Simulation summary

K₂TeF₆ (No. 147) was studied in r2SCAN meta-GGA, where its mass per unit volume equals 3.63 g/cm³, its ΔE vs. competing phases equals 65 meV/atom and its cohesive energy per atom equals 3.62 eV atom⁻¹.

Within r²SCAN+rVV10, Li₃Y₂IrI₄ (No. 166) is found to have an E_form of -1.24 eV atom⁻¹.

Within r2SCAN meta-GGA, CeCo₁₂B₆ (No. 166) is found to have a largest local moment of 1.36 Bohr magnetons, a Js of 0.55 T and an absolute value of the spin polarization at EF of 20 %. In experiments on it, the saturation moment per atom is 0.284 μB (4 K, at 2 T).

NaB₂AsO₆ (No. 43) was studied in r2SCAN meta-GGA, where its magnetic moment equals 0.00 Bohr magnetons per atom.

Within r²SCAN+rVV10, Ba₃BiN (No. 160) is found to have a ΔE vs. competing phases of 55 meV/atom.

TeCl4 (P41212) was studied in r²SCAN+rVV10, where its mass per unit volume equals 2.84 g/cm³, its ΔE vs. competing phases equals 42 meV/atom and its cohesive energy per atom equals 2.31 eV atom⁻¹. Measurements on TeCl4 (C2/c) find a density of 3.01 g/cm³ (single crystal) and a cohesive energy of 2.11 eV per atom (heats of formation).

Within r2SCAN meta-GGA, Sr2CuScO4 (P4/mmm) is found to have a volume per atom of 16.0 Å³ per atom.

CaAl₂P₂ (No. 194) was studied in r²SCAN+rVV10, where its hole effective mass in the heaviest direction equals 0.66 m₀, its VB1–VB2 splitting at the VBM equals 1.48 eV, its smallest vertical gap to the next band up among states near the conduction band edge equals 0.00 eV, its smallest separation ΔE_min to the next band for near-edge hole states equals 1.34 eV, its max(⟨me*⟩, ⟨mh*⟩) equals 0.37 m₀ and its electron–hole directional contrast equals 53.5.

Within RPBE, Rb₅Na₇Lu₄F₂₄ (No. 3) (compare: mixture) is found to have a GGA-RPBE energy gap of 5.90 eV.

BaSr₂ (No. 194) was studied in r2SCAN meta-GGA, where its mass per unit volume equals 2.72 g/cm³ and its cohesive energy per atom equals 1.81 eV atom⁻¹.

Ra₂MgF₆ (No. 225) was studied in r2SCAN meta-GGA, where its static εr equals 12.9.

Within GGA-PBEsol, Pb₃Zn₄S₄ (No. 156) (wavelength: 555, thickness: 200) is found to have a b* (yellowness/blueness) of 3, a chroma of 3, a solar absorptance αs (flat surface) of 48 %, a daylight transmittance at a film thickness of 200 nm of 0.0 %, a width of the photon-energy range with indefinite permittivity of 0.23 eV and a reflectance difference between polarizations at 555 nm of 18 points.

BaCaNb₄O₈ (No. 11) (temperature: 300) was studied in Boltzmann equation in r²SCAN, where its r2SCAN BTE lattice thermal conductivity at 300 K, averaged over x, y and z equals 17.47 W/(m·K), its minimum over directions of the r2SCAN lattice thermal conductivity (LTC) at 300 K equals 4.38 W/(m·K), its r2SCAN anisotropy ratio (max/min) of the lattice thermal conductivity κL at 300 K equals 5.6, its mode-averaged phonon linewidth normalized by frequency at 300 K with the r2SCAN meta-GGA equals 0.6 % and its r2SCAN BTE coherent share of κ_lat at 300 K equals 3 %.

Within r2SCAN meta-GGA, CsCrSbO6 (P21/m) is found to have an E_form of -1.80 eV atom⁻¹.

NaNdTiO4 (P4/nmm) was studied in r²SCAN, of the electrons alone, at long wavelengths, where its refractive index (RI) equals 2.044 and its optical anisotropy Δn equals 0.096.

Sr3OI4 (P-1) was studied in r²SCAN+rVV10, where its volume per atom equals 34.5 Å³ per atom.

Within r2SCAN meta-GGA, KLuInF₇ (No. 38) is found to have a magnetic moment of 0.00 Bohr magnetons per atom.

Within HSE06 hybrid DFT, ReAsO₆ (No. 148) is found to have a computed Eg^dir of 3.22 eV.

C₄H₇N₅ (No. 8) was studied in HSE06+D3, where its computed energy gap equals 4.66 eV.

Li₂As (No. 62) was studied in r2SCAN meta-GGA, where its volume per atom equals 15.8 Å³ per atom.

Within rev-vdW-DF2, CClOF3 (Cm) is found to have a mass per unit volume of 1.80 g/cm³ and a ΔE vs. competing phases of 137 meV/atom.

LiMg₄Au₅Ge₅ (No. 186) was studied in r2SCAN meta-GGA, where its computed energy gap equals 0.00 eV.

Within optB86b-vdW, indium(III) chloride (No. 12) is found to have a magnetic moment of 0.00 Bohr magnetons per atom.

Within HSE06 hybrid DFT, Cs₂CdSn₄ (No. 44) is found to have a computed Eg^dir of 1.43 eV.